First-principles data

Calculations on ordered InBr0.8I0.2 (C2/m, no. 12) with DFT (r2SCAN) (remark: doubtful) yield a CBM effective mass of 0.28 m_0.